Computed values

monoclinic hafnium oxide, Ti interstitial, μ_tot(q = 0) = 0 μB, μ_tot(q = -1) = 1 μB by DD-r2SCAN (remark: the spin is unsure; a lower electronic state was found; such values missed their lab check) -> lattice relaxation energy in charge state 0, starting from the relaxed structure of charge state -1 0.88 eV, Huang–Rhys factor S for relaxation in charge state 0 from the geometry of charge state -1 40, accepting-mode phonon energy ħΩ for charge state 0, along the 0/-1 configuration coordinate 16 meV, accepting-mode phonon energy ħΩ for charge state -1, along the 0/-1 configuration coordinate 23 meV